Calculated properties

| Formula | Space group | Functional | Remark | E_f [eV atom⁻¹] |
|---|---|---|---|---|
| monoclinic ScAg8Zn2 | No. 12 | DFT-PBEsol | - | -0.12 |
| orthorhombic Fe2Pt3 | No. 43 | PET-OMat-S (machine-learned potential) | - | -0.15 |
| Sc5Ga2N7 | C2/m | DFT-HSE06 | - | -1.47 |
| monoclinic MoIr4Cu3Al4 | No. 5 | vdW-DF | doubtful: it includes the strain energy of another functional's geometry | -0.29 |